Calculations on a (001) slab of YbPdAl (space group Pnma, #62) (Yb-terminated, with Pd beneath) with r²SCAN yield an azimuthally averaged tensile surface stress of 1.2 N/m. With r2SCAN+rVV10, we obtain for a (100) slab of CdZn₃Te₄ (space group P4̄3m, #215) (terminated by half a plane of Zn, with 2 Te beneath) an azimuthally averaged tensile surface stress of -0.1 N/m. Calculations on a (100) slab of HfRhCuSn (space group F4̄3m, #216) (terminated by half a plane of RhCu, with HfSn beneath) with r²SCAN yield an azimuthally averaged tensile surface stress of 1.8 N/m. With r²SCAN, we obtain for a (112̄1) slab of hexagonal nickel nitride (terminated by half a plane of N, with 3 Ni beneath) an azimuthally averaged tensile surface stress of 2.4 N/m. With r²SCAN, we obtain for a (010) slab of Bi₄Ru₂O₁₁ (space group P1̄, #2) (BiO-terminated, with O and Bi beneath) an azimuthally averaged tensile surface stress of 0.6 N/m. Calculations on a (010) slab of K₃NbS₄ (space group Pnma, #62) (K-terminated, with S beneath) with r2SCAN+rVV10 yield an azimuthally averaged tensile surface stress of 0.2 N/m. With r²SCAN, we obtain for a (001) slab of Sr₂ScO₃F (space group P4/nmm, #129) (F-terminated, with Sr beneath) an azimuthally averaged tensile surface stress of 1.1 N/m. With r2SCAN+rVV10, we obtain for a (111) slab of Ba₃SiI₂ (space group Fddd, #70) (Ba-terminated, with I beneath) an azimuthally averaged tensile surface stress of -0.1 N/m.